We ran WC on a (0 1 0)-oriented surface of FeB-type lanthanum monosilicide (4.0 Å thick) and found that its ionization energy is 2.2 eV. When the (11-20) surface of PbSnSeTe [R3m] (8.8 Å film) is calculated with SCAN, the ionization energy is 4.7 eV. When a nanosheet of ordered GaTe0.5Se0.5 [P-3m1] (3 ML) is calculated with rev-vdW-DF2 (remark: doubtful), the ionization energy is 5.1 eV. When the (001) surface of GeSiO4 [P21/c] (7.0 Å film) is calculated with PBEsol+D3(BJ), the ionization energy is 7.2 eV. We ran HSE06@PBE on a (10-10)-oriented surface of AlInO3 (aluminum indium oxide) [P63/mmc] (11.3 Å thick) and found that its ionization energy is 6.8 eV. We ran LAK on a (0 0 1)-oriented surface of Hf2N2O [C2/c] (7.2 Å thick) and found that its ionization energy is 7.4 eV. We ran PBEsol on the (11-20) surface of CdZnS2 [P3m1] (7.9 Å film) and found that its ionization energy is 6.1 eV. When a nanosheet of ordered ZrSe0.25S1.75 is calculated with PBE, the ionization energy is 6.3 eV. When a (11-20)-oriented surface of ordered AlP0.5As0.5 [R3m] (11.8 Å thick) is calculated with RPBE, the ionization energy is 5.4 eV. We ran PBEsol on the (010) surface of Al3NPSb [Cm] (3.6 Å film) and found that its ionization energy is 5.6 eV. When a nanosheet of ordered WS1.5Se0.5 [C2/m] (2 ML) is calculated with PBEsol+D3(BJ), the ionization energy is 5.4 eV. When the (001) surface of monoclinic HfO2 [P21/c] (7.8 Å film) is calculated with LDA, the ionization energy is 7.5 eV. When a (10-10)-oriented surface of hexagonal zinc monoselenide (3.5 Å thick) is calculated with PBE, the ionization energy is 5.8 eV. In the lab, ZnSe (phase not stated) shows an ionisation energy of 6.82 eV (photothreshold). When a (1 1 1)-oriented surface of diamond (carbon) (4.1 Å film with H-terminated surfaces) is calculated with PBEsol, the ionization energy is 4.1 eV. When a nanosheet of AlBr2N2Nb [Pm] (1L) is calculated with LDA (remark: doubtful), the ionization energy is 5.8 eV. We ran PBEsol on a (11-20)-oriented surface of ordered GaP0.25As0.75 [R3m] (8.0 Å thick) and found that its ionization energy is 5.0 eV. We ran PBEsol on a (11-20)-oriented surface of MgSnAs2 (magnesium tin arsenide) [R3m] (8.6 Å thick) and found that its ionization energy is 5.1 eV. We ran revPBE on a (1 0 0)-oriented surface of GeN2OSi [P21] (14.5 Å thick) and found that its ionization energy is 6.6 eV. When the (100) surface of InAl2Sb3 [Imm2] (8.9 Å film) is calculated with HSE06@PBE, the ionization energy is 5.1 eV. We ran PBEsol on a film, in (11-20) orientation, of ordered InP0.5Sb0.5 (slab thickness ca. 9 Å, Miller indices {110} in the underlying cubic lattice, Bi substitution at the outermost Sb positions) and found that its ionization energy is 4.6 eV. We ran LDA on a (11-20)-oriented surface of MgZn2S3 (magnesium zinc sulfide) [P3m1] (5.8 Å thick) and found that its ionization energy is 6.0 eV. We ran PBEsol on a (11-20)-oriented surface of LiAgCl2 (lithium silver chloride) [R-3m] (5.6 Å thick) and found that its ionization energy is 5.3 eV. When a nanosheet of B2NP is calculated with r2SCAN, the ionization energy is 5.0 eV. We ran LDA on a (10-11)-oriented surface of GaAlO3 (gallium aluminum oxide) [R-3] (4.1 Å thick) and found that its ionization energy is 6.5 eV.